Calculated properties

When a Si atom (in C5H13O2Si; bonded to 2 O and C, and to O of the surface) of the adsorbed product of the step O-H* + Si(nPr)(OMe)3 → O-Si(nPr)(OMe)2* + MeOH on α-cristobalite SiO2(101) with 4.9 single silanols per nm² (coverage 0.61 per nm²) is calculated with HSE06 ΔSCF on r2SCAN+rVV10 geometries (remark: not checked against measurements; the product may have lower forms), the core-level Si 2p3/2 binding-energy shift (relative to Si bonded to 3 O and C in gaseous Si(nPr)(OMe)3) is 0.82 eV.